DFT-PBE gives hcp Sc a resistivity times mean free path, ρλ (along c) of 5.241 10⁻¹⁶ Ω m².

DFT-PBEsol predicts that Zr2TiN3 [I4/mmm] has a resistivity times mean free path, ρλ (along c) of 10.53 10⁻¹⁶ Ω m².